First-principles data

PBEsol ΔSCF on HSE06 geometries gives an O atom (bonded to 1 Zn at 1.99 Å and 3 In at 2.13 to 2.40 Å; 4.7 Å from the defect's centre; 4.4 Å into the amorphous InGaZn4O7 from the interface) at an O vacancy with added NH (charge 0; 1.2 Å into the amorphous InGaZn4O7 from the interface) in a stack of amorphous HfO2 on an amorphous InGaZn4O7 substrate (remark: atoms' shifts narrowly missed their lab check; one small model of the interface) an oxygen 1s binding energy minus its average over the interior of the amorphous InGaZn4O7 lacking the defect of -0.11 eV, an initial-state term of the O 1s XPS chemical shift, measured from the mean peak position within the amorphous InGaZn4O7 layer of the model without the defect of -0.02 eV and a screening contribution to the O 1s binding-energy shift with respect to the average inside the a-InGaZn4O7 without the defect of -0.09 eV.

ωB97M-V//ωB97X-D3(BJ) gives the gas-phase ligand exchange Ni(Me-amd)2 + SiH2Cl2 → Ni(Me-amd)Cl + SiH2ClN(C(CH3)(NCH3))(CH3) (Me-amd: N,N'-dimethylacetamidinate) (remark: not checked against measurements) an enthalpy of the activated complex at 298 K relative to the separated-reactant asymptote (triplet route, elementary step 2 of 2) of -18.9 kJ mol⁻¹.

r²SCAN gives Ga on Si's site next to interstitial F in 4H-SiC (P63mc) (4H polytype, charge 0, Cs symmetry, atom: the defect's F, with 1 C and 1 Ga as neighbours) a C-F-Ga angle of 136 deg.

ωB97X-D3(BJ) gives gaseous WCl5(NiPr2)⁻ (doublet, anion of: pentachloro(diisopropylamido)tungsten) a highest Hirshfeld-partitioned spin population at a single Cl center of 0.06 and a Hirshfeld spin population on the diisopropylamido ligand of -0.01.

r²SCAN gives an oxygen vacancy (V_O) in the vicinity of the β-Ga2O3(-201)/amorphous SiO2 interface (2.9 Å into the β-Ga2O3 from interface 1, at a site bonded to 4 Ga, Fermi level at the VBM of β-Ga2O3, against O2 molecules) (remark: one site in one model; not converged with the cell's size; not checked against measurements) a formation energy for a defect charge of +2 of 0.67 eV and a formation energy for a defect charge of -2 of 10.58 eV.

HSE gives Ir on Zr's site in monoclinic ZrO2 (P21/c) (charge -2, spin 1/2, about C1 symmetry, nucleus: Zr with 7 O at 2.05 to 2.22 Å, 3.58 Å from the atom with the most spin) (remark: hardly checked against measurements for such a metal; this charge is never the stable one; the isotropic part lacks core polarization) a Zr-91 spin-dipolar hyperfine constant A_dip (A∥ = A_iso + 2A_dip) of -0.80 MHz.

ωB97M-V/SMD//B3LYP-D4 predicts that the aqueous cleavage of the Si-O bond of the silicon oxynitride cluster model Si(NH2)(OH)2-OSiH3 by F⁻ with NH4⁺ (3 additional explicit water molecules, 1 M preassociated etchant, associative pathway) (remark: this method missed its lab check) has a largest free energy barrier at 25 °C measured from the reactants or any preceding minimum of 56.8 kJ mol⁻¹ and a decadic logarithm of the Eyring–Polanyi rate per bond in s⁻¹ at 25 °C with the pre-formed etchant complex at 1 mol dm⁻³ of 2.8.

r²SCAN gives layered hexagonal GaN alloyed with Gd (33.3% of the cation sublattice), flat layers imposed (+3% biaxial strain relative to the wurtzite phase's (0001) plane, one Ga32Gd16N48 SQS cell) (remark: not checked against measurements) a ΔE vs. wurtzite film of 250.8 meV per formula unit.